DFT results

We ran rev-vdW-DF2 on SiCl<sub>2</sub>CH<sub>2</sub>CHCH<sub>2</sub> adsorbed on NiSi(111) exposing both Ni and Si atoms and found that its shortest C-Si distance (adsorbate C, surface Si) is 1.93 angstrom, its shortest Si-Ni distance (adsorbate Si, surface Ni) is 2.27 angstrom, its d<sub>max</sub>(C-C) within the adsorbate is 1.54 angstrom, its adsorbate C–Si bond length is 1.90 angstrom and its d<sub>max</sub>(Si-Cl) within the adsorbate is 2.12 angstrom.
When an O atom (bonded to 3 In at 2.06 to 2.18 Å) (the lower in coupling of 2 such) in indium zinc oxide (amorphous, 5 In per 1 Zn) (undefected host, quenched structure no. 2) is calculated with HSE06 on r2SCAN geometries (remark: such values missed their lab check; a learned potential made the glass), the C_Q(¹⁷O) is 4.12 MHz.
We ran RPBE-D3//r2SCAN+rVV10 on CO<sub>2</sub> on an AlN(0001) slab with NH<sub>2</sub> on three out of four top Al atoms and NH<sub>3</sub> on the others (coverage 1.00 per nm², reacted: CH2NO2 (with NH2 from the surface, on Al)) (remark: not checked against measurements; the slab has an unscreened polarization field; other products may be lower) and found that its ΔE<sub>ads</sub>, reactive, from the gas phase (exothermic < 0) is -0.60 eV.
We ran r2SCAN+rVV10 on layered hexagonal Al<sub>0.67</sub>Sc<sub>0.33</sub>N doped with 16.7 cat% Ga, held flat (epitaxially strained to the (0001) plane of the wurtzite phase at -2% biaxial strain, single Al<sub>24</sub>Sc<sub>16</sub>Ga<sub>8</sub>N<sub>48</sub> SQS) and found that its average volume per cation is 20.91 Å3, its c/a lattice parameter ratio is 1.468 and its average in-plane normal stress, (σ<sub>1</sub> + σ<sub>2</sub>)/2, tension positive is -37.3 GPa.